Within r²SCAN+rVV10, Sb3O4F in Cc is found to have a hull distance of 30 meV per atom, a cohesive energy of the solid of 4.19 eV/atom, a density of 5.49 g/cm3 and a formation energy per atom including spin-orbit coupling of -1.591 eV/atom.
Within r2SCAN, LaPtAu11 in C2/m is found to have a 5d-projected local density of states at the Fermi level per eV per lanthanum atom of 0.50, a 4f-projected local density of states at the Fermi level per eV per lanthanum atom of 0.074, a 5d-projected local density of states at the Fermi level per eV per platinum atom of 0.36 and a 5d-projected local density of states at the Fermi level per eV per gold atom of 0.080.
AgV2O6 in P-1 was studied in HSE06, where its calculated lowest direct bandgap equals 1.85 eV.
Within r2SCAN, CaZn13 in Fm-3c is found to have an average Bader volume of Ca of 15.4 Å3 and an average Bader volume of Zn of 15.5 Å3.
Within HSE06, PrZr3F15 in R3m (remark: 4f levels left out) is found to have a calculated lowest direct bandgap of 8.35 eV.
Within r2SCAN, Mn3Ga in P4mm is found to have a width of the hyperbolic frequency range of 0.00 eV and an average interband ε₂ between 800 and 2500 nm of 45.
Within r2SCAN, CrFe2Pd6 in Fmmm is found to have an electric field gradient Vzz at Cr of -0.75 ×10²¹ V/m², a chromium electric field gradient (EFG) asymmetry parameter of 0.07, a magnitude of the Cr quadrupole coupling constant of 2.70 MHz, a highest zero-field quadrupole resonance frequency of the Cr nuclei of 1.35 MHz, an electric field gradient Vzz at Fe of -0.59 ×10²¹ V/m² and an iron electric field gradient (EFG) asymmetry parameter of 1.
Within r²SCAN shifted to the HSE06 gap, MgAlH5 in C2221 is found to have a direct optical absorption onset E_onset at 1 μm⁻¹ of 5.12 eV, a calculated excess of the optical onset over the energy gap of 0.73 eV, a direct optical absorption onset E_onset at 10 μm⁻¹ of 5.74 eV, a coefficient of direct absorption for 589 nm light of 0.00 per μm and an ideal solar cell efficiency for a 0.5 μm thick absorber with direct absorption only of 0.0 %.
Within r²SCAN+rVV10, Cs6SnCl8 in R-3 is found to have an electron effective mass in the ab plane of 2.3 m_e and an effective electron mass in the c direction of 8.7 m_e.
Within r2SCAN, dehydrated K-natrolite (K2Al2Si3O10) is found to have an electric field gradient Vzz at K of 1.79 ×10²¹ V/m², a potassium electric field gradient (EFG) asymmetry parameter of 0.59, a magnitude of the K quadrupole coupling constant of 2.61 MHz, a highest zero-field quadrupole resonance frequency of the K nuclei of 1.38 MHz, an electric field gradient Vzz at Al of 0.64 ×10²¹ V/m² and an aluminum electric field gradient (EFG) asymmetry parameter of 0.93.
Within r2SCAN, HfAgGa2 in P4/mmm is found to have an average interband ε₂ between 800 and 2500 nm of 21.
NaICl6 in C2/c was studied in r²SCAN+rVV10, where its hull distance equals 30 meV per atom, its cohesive energy of the solid equals 2.04 eV/atom, its density equals 2.76 g/cm3 and its formation energy per atom including spin-orbit coupling equals -0.729 eV/atom.